DFT results

Within DFT (PBE), HfSi4Ta3 (#6) is found to have an electronic DOS in a window of about ±0.2 eV centered on the Fermi energy of 0.495 states/eV per atom.
CrB-type CuZr was studied in DFT (PBEsol), where its electronic DOS in a window of about ±0.2 eV centered on the Fermi energy equals 0.927 states/eV per atom and its energy relative to the CsCl-type phase equals -26.74 meV atom⁻¹.
Within PET-OMat-S (machine-learned potential), N2NbTa (#187) is found to have a formation enthalpy of -1.2 eV atom⁻¹.
Within DFT (PBE), Mg2CdZnO4 (R3m) (at 3 GPa) is found to have an a-axis lattice constant of 3.082 angstrom, a c-axis lattice parameter of 30.71 angstrom, a theoretical density of 5.727 g/cm^3, an average distance from each atom to its closest neighbor of 2.159 angstrom, a min. O–1NN distance of 2.116 angstrom and a maximum distance from O to its first-shell neighbors of 2.347 angstrom.
Cr2Fe3InO9 (#63) was studied in PBE+U, where its highest spin magnetic moment among all atomic sites equals 4.240 μ_B.
AlInN2 (#12) was studied in HSEsol, where its calculated bandgap energy equals 2.6 eV. In the lab, Al0.5In0.5N (alloy, wurtzite, P63mc) shows an optical gap of 2.56 eV (film, sputtered on sapphire, degenerate n-type 10^20-10^21 cm-3, Burstein-Moss shifted).
Bi2PbS2Te2 (#160) was studied in DFT-LDA, where its formation enthalpy equals -0.2 eV atom⁻¹.
Within DFT (PBEsol), HgZnSnS4 (I-4) is found to have a CBM effective mass of 0.17 m_e.
wurtzite aluminum antimonide (shear strain of +3% between the [1-100] and [0001] directions) was studied in DFT-LDA, where its strain energy equals 1.890 meV atom⁻¹ and its stress in shear equals 0.708 GPa.
Within r²SCAN0, lead iron tantalate (#225) (+1% uniaxial strain parallel to [111]) (remark: not the ground state) is found to have a magnetization M of 0.5 μB per atom.
Within r2SCAN meta-GGA, Mg2PbSeTe2 (#44) is found to have a formation enthalpy of -0.9 eV atom⁻¹.
Within DFT (PBEsol), tetragonal barium titanate (#99) (-0.5% uniaxial strain parallel to [001]) is found to have an a-axis lattice constant of 3.972 angstrom, a c-axis lattice parameter of 4.049 angstrom, a theoretical density of 6.061 g/cm^3, an average distance from each atom to its closest neighbor of 2.091 angstrom, a min. Ba–1NN distance of 2.787 angstrom and a maximum distance from Ba to its first-shell neighbors of 2.886 angstrom. In experiments on unstrained BaTiO3 (tetragonal perovskite, P4mm), a = 3.994, c = 4.038 Å (298 K). In experiments on unstrained BaTiO3 (tetragonal, P4mm), the density is 6.02 g/cm³ (calculated from crystal structure).
Fe4O9Sc2 (#14) was studied in PBE+U, where its a-axis lattice constant equals 6.488 angstrom, its cell parameter along the b axis equals 8.452 angstrom, its c-axis lattice parameter equals 6.563 angstrom and its conventional unit cell angle β equals 90.10 °.
Within DFT-LDA, HfTiO4 (I41md) is found to have a V/N of 11 A^3/atom.
Cd6Se5Te (#8) was studied in DFT (PBEsol), where its mh* (harmonic average over directions) equals 0.201 m_e.
Within DFT-LDA, lonsdaleite (carbon) (#194) (remark: without LO-TO splitting) is found to have a maximum zone-center phonon frequency (no LO-TO splitting) of 1329 cm^-1. Experiment gives C (diamond, Fd-3m) a highest zone-centre phonon of 1332 cm⁻¹ (single crystal, T2g, Raman).